With r2SCAN, we obtain for Ca2Pd2ZnGa (Ibam) an unscreened Drude plasma frequency ħω_p of 4.42 eV, a minimum unscreened plasma energy over polarizations of 2.33 eV, an energy of the lowest plasmon mode of 11.11 eV, a plasmonic figure of merit −ε′/ε″ at 633 nm of 0.78, an αs (opaque sample) of 28 % and a VLT (10 nm film) of 37 %.